{"formula": "bare amorphous InGaZnO4", "case": "surface Ga atom (bonded to 4 O, and to Cl of the adsorbate; 2.1 Å below the adsorbate-free surface's top heavy atom) beside intact adsorbed ZrCl4, coverage 0.86 per nm²", "xc": "r²SCAN on r²SCAN+rVV10 geometries", "remark": "one small patch, and a learned potential made the glass", "ground-state QTAIM charge of Ga [e]": 1.92, "Bader charge on Ga in the core-hole state, including the charge of the hole [e]": 2.28}